Within r2SCAN+rVV10//rev-vdW-DF2, Al(N(CH3)2)2(acac) adsorbed on the Al/Rh-terminated RhAl(110) surface (acac: acetylacetonate) (remark: the same calculation in rev-vdW-DF2 missed its lab check on binding energies) is found to have a G_ads (harmonic), 10 Pa, 200 °C of -0.90 eV, a G_ads (harmonic), 10 Pa, 300 °C of -0.53 eV and a G_ads (harmonic), 10 Pa, 400 °C of -0.15 eV.

NO adsorbed on Mo(111) was studied in optB88-vdW//rev-vdW-DF2 (remark: the same calculation in rev-vdW-DF2 missed its lab check on binding energies), where its G_ads (harmonic), 10 Pa, 200 °C equals -2.24 eV, its G_ads (harmonic), 10 Pa, 300 °C equals -1.98 eV and its G_ads (harmonic), 10 Pa, 400 °C equals -1.73 eV.

Within RPBE//rev-vdW-DF2, Ti(CH3)Cl3 adsorbed on N/Ti-terminated TiN(100) (remark: the same calculation in rev-vdW-DF2 missed its lab check on binding energies) is found to have a G_ads (harmonic), 10 Pa, 200 °C of -0.12 eV, a G_ads (harmonic), 10 Pa, 300 °C of 0.19 eV and a G_ads (harmonic), 10 Pa, 400 °C of 0.49 eV.

H2O2 on Ir(111) was studied in optB88-vdW//rev-vdW-DF2 (remark: the same calculation in rev-vdW-DF2 missed its lab check on binding energies), where its G_ads (harmonic), 10 Pa, 200 °C equals 0.46 eV, its G_ads (harmonic), 10 Pa, 300 °C equals 0.68 eV and its G_ads (harmonic), 10 Pa, 400 °C equals 0.91 eV.

CH3I adsorbed on Al-terminated γ-TiAl(110) was studied in optB88-vdW//rev-vdW-DF2 (remark: the same calculation in rev-vdW-DF2 missed its lab check on binding energies), where its G_ads (harmonic), 10 Pa, 200 °C equals 0.62 eV, its G_ads (harmonic), 10 Pa, 300 °C equals 0.84 eV and its G_ads (harmonic), 10 Pa, 400 °C equals 1.05 eV.

WO3 on W(110) was studied in RPBE//rev-vdW-DF2 (remark: the same calculation in rev-vdW-DF2 missed its lab check on binding energies), where its G_ads (harmonic), 10 Pa, 200 °C equals -3.49 eV, its G_ads (harmonic), 10 Pa, 300 °C equals -3.22 eV and its G_ads (harmonic), 10 Pa, 400 °C equals -2.95 eV.

Within RPBE//rev-vdW-DF2, RuO2 on Ru(10-11) (remark: the same calculation in rev-vdW-DF2 missed its lab check on binding energies) is found to have a G_ads (harmonic), 10 Pa, 200 °C of -3.34 eV, a G_ads (harmonic), 10 Pa, 300 °C of -3.06 eV and a G_ads (harmonic), 10 Pa, 400 °C of -2.78 eV.

Within optB88-vdW//rev-vdW-DF2, HBr on Si-terminated tetragonal WSi2(112) (remark: the same calculation in rev-vdW-DF2 missed its lab check on binding energies) is found to have a G_ads (harmonic), 10 Pa, 200 °C of 0.67 eV, a G_ads (harmonic), 10 Pa, 300 °C of 0.87 eV and a G_ads (harmonic), 10 Pa, 400 °C of 1.07 eV.

CO(ads) on NiSi(111) with Ni/Si termination was studied in rev-vdW-DF2 (remark: this method missed its lab check on binding energies), where its G_ads (harmonic), 10 Pa, 200 °C equals 0.15 eV, its G_ads (harmonic), 10 Pa, 300 °C equals 0.39 eV and its G_ads (harmonic), 10 Pa, 400 °C equals 0.62 eV.

Within rev-vdW-DF2, H2 adsorbed on the Al-terminated θ-CuAl2(001) surface (remark: this method missed its lab check on binding energies) is found to have a G_ads (harmonic), 10 Pa, 200 °C of 0.62 eV, a G_ads (harmonic), 10 Pa, 300 °C of 0.74 eV and a G_ads (harmonic), 10 Pa, 400 °C of 0.87 eV.

Within r2SCAN+rVV10//rev-vdW-DF2, C2H4 adsorbed on Si-terminated tetragonal MoSi2(112) (remark: the same calculation in rev-vdW-DF2 missed its lab check on binding energies) is found to have a G_ads (harmonic), 10 Pa, 200 °C of -0.24 eV, a G_ads (harmonic), 10 Pa, 300 °C of 0.02 eV and a G_ads (harmonic), 10 Pa, 400 °C of 0.27 eV.

Within r2SCAN+rVV10//rev-vdW-DF2, SiCl2I2 adsorbed on Si-terminated C54-TiSi2(111) (remark: the same calculation in rev-vdW-DF2 missed its lab check on binding energies) is found to have a G_ads (harmonic), 10 Pa, 200 °C of 0.75 eV, a G_ads (harmonic), 10 Pa, 300 °C of 1.01 eV and a G_ads (harmonic), 10 Pa, 400 °C of 1.27 eV.